Calculated properties

At the DFT-PBEsol level, Ti2CoIr3 in R-3m (remark: doubtful: the cell and its end members may not have kept one structure) shows an excess enthalpy over a mechanical mixture of Fd-3m TiCo2 and Fd-3m TiIr2 of -72.17 meV per atom.